Crystal	Space group	Theory	Calculated band gap [eV]
Pd2TiSb	No. 123	LDA	0.0